First-principles data

CdPbSrO₂Br₂ (Cm, No. 8) (on the lattice of BaPbCdO2Br2) was studied in DFT-HSE06, where its calculated electronic band gap equals 3.92 eV.
Within HSE06+D3(BJ), Bi₂OSe₂ (C2/m, No. 12) is found to have a calculated electronic band gap of 1.26 eV.
Within WC+SOC, ZnAgHf (P6̄m2, No. 187) is found to have a calculated electronic band gap of 0.00 eV.
Within MS1, AlAgSe₂ (Pmn2₁, No. 31) is found to have a calculated electronic band gap of 0.19 eV. In experiments on AlAgSe2 (chalcopyrite, I-42d), the band gap is 2.55 eV.
ZnLa₂Si (Amm2, No. 38) (on the lattice of La2AlSi) was studied in HSE12, where its calculated electronic band gap equals 0.00 eV.
Within M06-HF, InNaCs₂Br₂Cl₄ (I4/mmm, No. 139) is found to have a calculated electronic band gap of 9.66 eV.
Within DFT-r2SCAN, Al₁₀MoNb (P312, No. 149) is found to have a calculated electronic band gap of 0.00 eV.
Within DFT-HSE06, SnMgO₂ (I4mm, No. 107) is found to have a calculated electronic band gap of 2.93 eV.
Within optB88-vdW, Na2Pb2S3 (C2/m) (+1.5% uniaxial strain along [001], other dimensions held) is found to have a calculated electronic band gap of 1.17 eV.
Within DFT-PBEsol, Lu4SnC2Bi (P-6m2) (on the lattice of Lu4SnC2Sb) is found to have a calculated electronic band gap of 0.00 eV.
Zn₂Be₃S₅ (R3m, No. 160) was studied in DFT-PBEsol, where its calculated electronic band gap equals 2.40 eV.
Within DFT-HSE06, RbKCs₂S₂ (P4̄m2, No. 115) is found to have a calculated electronic band gap of 2.82 eV.
Co₄Zr₃Ge₄ (Immm, No. 71) (-1.6% biaxial strain in the (001) plane) was studied in DFT-HSE06, where its calculated electronic band gap equals 0.00 eV.
Within DFT-PBEsol, MoSi2-type Al₂Fe (I4/mmm, No. 139) is found to have a calculated electronic band gap of 0.00 eV.
Within DFT-HSE06, Bi₃CuO₆ (P2/m, No. 10) is found to have a calculated electronic band gap of 1.44 eV.
Within DFT-HSE06, In₂Te (C2/m, No. 12) (-4.5% biaxial strain in the (001) plane, other dimensions held) is found to have a calculated electronic band gap of 0.00 eV.
Within DFT-HSE06, Mn₂La₂O₃Te₂ (I4/mmm, No. 139) is found to have a calculated electronic band gap of 2.29 eV.
Within GW (G0W0@HSE06), CuGeF₆ (P1̄, No. 2) is found to have a calculated electronic band gap of 8.59 eV.
Within DFT-PBEsol, Au₂RuV (P4/mmm, No. 123) is found to have a calculated electronic band gap of 0.00 eV.
Be₃Mg₂S₂Se₃ (R3m, No. 160) was studied in HISS, where its calculated electronic band gap equals 3.56 eV.
Within DFT-r2SCAN, Hf3ZrS8 (C2/m) is found to have a calculated electronic band gap of 0.85 eV.
MgO (Cmc2₁, No. 36) was studied in DFT-r2SCAN, where its calculated electronic band gap equals 4.23 eV. Measurements on MgO (rock-salt, Fm-3m) find a band gap of 7.8 eV (approximate).
Within DFT (LDA), GaMg₃Ba₂ (R3̄m, No. 166) is found to have a calculated electronic band gap of 0.00 eV.
CaS₂ (I4/mcm, No. 140) (on the lattice of SrS2) was studied in DFT (LDA), where its calculated electronic band gap equals 0.90 eV.
Within DD-PBE0, Zr₃HfCl₈ (R3m, No. 160) is found to have a calculated electronic band gap of 1.42 eV.
Within DFT-HSE06, LiCa4B3N6 (Im-3m) is found to have a calculated electronic band gap of 3.34 eV.
Within HSEsol, HfZnN₂ (I4̄2d, No. 122) (+0.8% biaxial strain in the (001) plane) is found to have a calculated electronic band gap of 3.22 eV.
SnHgSr (P6₃mc, No. 186) (-1% uniaxial strain along [0001]) was studied in DFT-HSE06, where its calculated electronic band gap equals 0.00 eV.
rock-salt ZrC (-1% uniaxial strain along [111]) was studied in HSEsol, where its calculated electronic band gap equals 0.00 eV.
Within DFT-HSE06, AuLuO₂ (P6₃/mmc, No. 194) is found to have a calculated electronic band gap of 3.58 eV.
RbLi2SbBr6 (R-3) (+0.8% biaxial strain in the (0001) plane) was studied in DSH, where its calculated electronic band gap equals 4.96 eV.
GaInCdSe₂Te₂ (C2, No. 5) (-2.4% uniaxial strain along [001]) was studied in DFT-HSE06, where its calculated electronic band gap equals 1.74 eV.